Within r²SCAN+rVV10, HfTiAl2 [P4/mmm] is found to have a D(E) averaged from about 0.2 eV below to about 0.2 eV above EF of 0.721 states/eV per atom and a mean Fermi velocity ⟨vF⟩ of 4.574 10⁵ m/s.

triclinic ordered BaAs0.25P2.75 [P1] was studied in PET-MAD-S 1.6 (machine-learned potential), where its cell volume per atom equals 25.6 Å³/atom.

Within WC, monoclinic InAlBP3 [Cm] (-1.2% uniaxial strain along [010]) is found to have an energy difference ΔE with respect to the unstrained lattice of 1.244 meV per atom and a uniaxial stress (+ tensile, − compressive) of -1.712 GPa.

rhombohedral CsI2Cl [R-3m] was studied in PET-OMat-S (machine-learned potential), where its cell volume per atom equals 48.5 Å³/atom.

tetragonal lithium lanthanum gallium oxide Li2LaGaO4 [I-42m] (on the lattice of Li2LaAlO4) was studied in GAM (remark: without LO-TO splitting), where its highest phonon wavenumber at q = 0 (without LO–TO splitting) equals 595 cm⁻¹.

HfMoTi2Si4 [Pm] was studied in DFT-PBEsol, where its E_form equals -0.70 eV atom⁻¹.

Within SevenNet-0 (machine-learned potential), tetragonal Hf2Nb2CN3 [P4/mmm] is found to have an elastic constant C44 of 58.86 GPa, a Hill-averaged Poisson ratio of 0.341, a polycrystalline longitudinal sound velocity of 6.229 km s⁻¹, a transverse elastic wave velocity in the polycrystal of 3.060 km s⁻¹ and a Debye temperature derived from elastic moduli of 453.4 K.

orthorhombic hafnium tantalum carbide HfTa2C2 [Immm] was studied in HSEsol (remark: without LO-TO splitting), where its highest phonon wavenumber at q = 0 (without LO–TO splitting) equals 680 cm⁻¹.

Within WC, orthorhombic Mg-Y-Al-In compound Mg3Y6Al2In [Immm] (+4.5% shear strain between [010] and [001]) is found to have a D(E) averaged from about 0.4 eV below to about 0.4 eV above EF of 0.655 states/eV per atom.

rhombohedral potassium silver phosphide K3Ag3P2 [R-3m] was studied in DFT-r2SCAN, where its CBM effective mass equals 0.31 m_0.

tetragonal TaTiSi2As2 [P4mm] was studied in MS-PBEl, where its D(E) averaged from about 0.2 eV below to about 0.2 eV above EF equals 0.254 states/eV per atom.

Within r²SCAN+D3(BJ)-ATM, tetragonal ordered Sc0.625Ga0.375N [P4mm] is found to have an E_form of -1.45 eV atom⁻¹.